Ba2 Ge3 Si4 Sr3 (space group P-62m, No. 189) was studied in r2SCAN, where its smallest silicon–silicon separation d_min equals 2.42 Å, its Ge–Si nearest-neighbor distance equals 2.53 Å, its Sr–Si nearest-neighbor distance equals 3.21 Å and its Ba–Ge nearest-neighbor distance equals 3.57 Å.
Within r2SCAN, Co1 Pt1 Ti1 (space group Cmcm, No. 63) is found to have a Ti–Co nearest-neighbor distance of 2.48 Å and a Co–Pt nearest-neighbor distance of 2.64 Å.
RhCmO3 (space group Pnma, No. 62) was studied in r2SCAN, where its Rh–O nearest-neighbor distance equals 2.05 Å and its shortest Cm–O bond length equals 2.29 Å.
Within r2SCAN, B4 Ra1 S7 (space group Pmn2_1, No. 31) is found to have a B–S nearest-neighbor distance of 1.88 Å and a Ra–S nearest-neighbor distance of 3.28 Å.
Within r2SCAN+rVV10, K4 Pa3 Se8 U1 (space group R-3m, No. 166) is found to have a Pa–Se nearest-neighbor distance of 2.93 Å, a U–Se nearest-neighbor distance of 2.94 Å and a K–Se nearest-neighbor distance of 3.25 Å.
Ba2SrGa2Si2 (space group Immm) was studied in r2SCAN, where its smallest gallium–gallium separation d_min equals 2.43 Å, its Ga–Si nearest-neighbor distance equals 2.50 Å, its Ba–Si nearest-neighbor distance equals 3.40 Å and its Sr–Ga nearest-neighbor distance equals 3.46 Å.
C10H10N2S6 (space group P-1, No. 2) was studied in r2SCAN+rVV10, where its C–H nearest-neighbor distance equals 1.09 Å, its C–N nearest-neighbor distance equals 1.37 Å, its smallest carbon–carbon separation d_min equals 1.38 Å and its C–S nearest-neighbor distance equals 1.64 Å.
Within r2SCAN+U, Ba2 Ni1 O6 Ta1 (space group Fm-3m, No. 225) is found to have a Ta–O nearest-neighbor distance of 1.99 Å, a Ni–O nearest-neighbor distance of 2.04 Å and a Ba–O nearest-neighbor distance of 2.85 Å.
Within r2SCAN, Al1 Pd1 Sc2 (space group Fm-3m, No. 225) is found to have a Sc–Al nearest-neighbor distance of 2.90 Å and a Sc–Pd nearest-neighbor distance of 2.90 Å.
C11H12O6 (space group P-1, No. 2) was studied in r2SCAN+rVV10, where its H–O nearest-neighbor distance equals 1.01 Å, its C–H nearest-neighbor distance equals 1.08 Å, its C–O nearest-neighbor distance equals 1.23 Å and its smallest carbon–carbon separation d_min equals 1.38 Å.
Within r2SCAN, Cr1 Ni4 Ru1 (space group C2/m, No. 12) is found to have a Ni–Ru nearest-neighbor distance of 2.49 Å and a Cr–Ni nearest-neighbor distance of 2.50 Å.
Br8 Np1 Pb2 Tl1 (space group P2/m, No. 10) was studied in r2SCAN+U, where its Np–Br nearest-neighbor distance equals 2.90 Å, its Pb–Br nearest-neighbor distance equals 2.95 Å and its Tl–Br nearest-neighbor distance equals 3.25 Å.
Ba6ON2F3 (space group C2/m) was studied in r2SCAN, where its Ba–N nearest-neighbor distance equals 2.72 Å, its Ba–O nearest-neighbor distance equals 2.74 Å and its Ba–F nearest-neighbor distance equals 2.83 Å.
LaPd6B (space group R-3m) was studied in r2SCAN, where its Pd–B nearest-neighbor distance equals 2.06 Å and its La–Pd nearest-neighbor distance equals 3.12 Å.
Sm2Si2O7 (space group P-1) was studied in r2SCAN, where its Si–O nearest-neighbor distance equals 1.61 Å and its Sm–O nearest-neighbor distance equals 2.23 Å.
Na3Pu3VS8 (space group R-3m) was studied in r2SCAN, where its V–S nearest-neighbor distance equals 2.51 Å, its Pu–S nearest-neighbor distance equals 2.75 Å and its Na–S nearest-neighbor distance equals 2.88 Å.